{"compound": "monoclinic ordered Ta₀.₅Nb₀.₅Sb₂", "space_group": "Cm, No. 8", "method": "r²SCAN", "Sb 5p orbital occupancy per atom": 3.3, "occupied Sb 5p band centre relative to EF [eV]": -3.30}
{"compound": "orthorhombic Ir₆RuW₅", "space_group": "Immm, No. 71", "system": "193Ir Mössbauer spectroscopy", "method": "r²SCAN", "⟨δ⟩ relative to Ir metal [mm/s]": 0.77}
{"compound": "cubic RuCaBa₂O₆", "space_group": "Fm3̄m, No. 225", "method": "r²SCAN", "μ_0M_s [T]": 0.16, "spin polarization at the Fermi level [%]": 100}
{"compound": "trigonal SnFr₂As₂S₆", "space_group": "P3̄m1, No. 164", "method": "r2SCAN+rVV10", "average Bader volume of Fr [Å3]": 40.0, "average Bader volume of Sn [Å3]": 15.2, "average Bader volume of As [Å3]": 20.8, "average Bader volume of S [Å3]": 29.5}
{"compound": "monoclinic Tl₆SeBr₂Cl₂", "space_group": "C2/m, No. 12", "method": "r2SCAN+rVV10", "average Bader volume of Tl [Å3]": 31.5, "average Bader volume of Se [Å3]": 33.3, "average Bader volume of Br [Å3]": 36.3, "average Bader volume of Cl [Å3]": 29.0}
{"compound": "orthorhombic AgLaCaSi₃", "space_group": "Fmmm, No. 69", "method": "r²SCAN", "L* value": 72, "CIELAB red-green coordinate a*": -5, "CIELAB b*": -2, "CIELAB chroma": 5}
{"compound": "orthorhombic MgGeO₃", "space_group": "Pmma, No. 51", "method": "r²SCAN", "E_hull [meV per atom]": 81, "cohesive energy per atom [eV atom⁻¹]": 5.09, "calculated density [g/cc]": 4.20, "expt.": "MgGeO3 (ilmenite, R-3): density 4.97 g/cm³"}
{"compound": "trigonal AuLaSb", "space_group": "P3m1, No. 156", "method": "r2SCAN+rVV10", "interband contribution to ε2 at 0.5 eV": 0.00, "interband contribution to ε2 at 0.75 eV": 0.47, "interband contribution to ε2 at 1 eV": 13, "interband contribution to ε2 at 1.25 eV": 15, "interband contribution to ε2 at 1.5 eV": 20, "interband contribution to ε2 at 2 eV": 18}
{"compound": "Cs2SiOS2", "space_group": "P-1", "method": "r2SCAN+rVV10", "average Bader volume of Cs [Å3]": 38.5, "average Bader volume of Si [Å3]": 4.6, "average Bader volume of O [Å3]": 16.5, "average Bader volume of S [Å3]": 39.5}
{"compound": "tetragonal RuCr₂Ta₃", "space_group": "P4/mmm, No. 123", "method": "r²SCAN", "optical reflectivity R at 450 nm [%]": 56, "optical reflectivity R at 550 nm [%]": 57, "optical reflectivity R at 633 nm [%]": 56, "optical reflectivity R at 650 nm [%]": 56}
{"compound": "monoclinic Zr₄Hf₂Sc₅", "space_group": "C2/m, No. 12", "method": "r²SCAN", "interband contribution to ε2 at 3 eV": 14, "interband contribution to ε2 at 5 eV": 6.6}
{"compound": "monoclinic CuYCaTe₃", "space_group": "P2₁/m, No. 11", "method": "r2SCAN+rVV10", "B/G ratio": 2.22, "longitudinal elastic wave velocity (vl) [km/s]": 3.50, "transverse wave speed cT [km/s]": 1.86, "Debye-averaged speed of sound [km/s]": 2.07, "θ_Debye [K]": 201, "minimal lattice thermal conductivity (k_min) [W m⁻¹ K⁻¹]": 0.42}
{"compound": "SrTeO3", "space_group": "P21/c", "method": "r²SCAN", "shear modulus [GPa]": 28.2, "Young's modulus E [GPa]": 70.7, "transverse contraction ratio": 0.25, "calculated density [g/cc]": 5.09, "bulk modulus −V(∂P/∂V) [GPa]": 46.4, "universal elastic anisotropy (AU)": 1.2, "expt.": "SrTeO3 (phase not stated): density 4.82 g/cm³"}
{"compound": "Sr2CaPd4Sb3", "space_group": "P-4m2", "method": "r²SCAN", "interband contribution to ε2 at 0.5 eV": 42, "interband contribution to ε2 at 0.75 eV": 23, "interband contribution to ε2 at 1 eV": 17, "interband contribution to ε2 at 1.25 eV": 17, "interband contribution to ε2 at 1.5 eV": 16, "interband contribution to ε2 at 2 eV": 10}
{"compound": "rhombohedral PtY₇Br₁₂", "space_group": "R3̄, No. 148", "method": "r2SCAN+rVV10", "total spin magnetic moment with spin-orbit coupling [μB per formula unit]": 0.99}
{"compound": "Tl2Sr2US6", "space_group": "C2/m", "method": "r²SCAN", "r²SCAN bandgap excluding SOC [eV]": 1.21}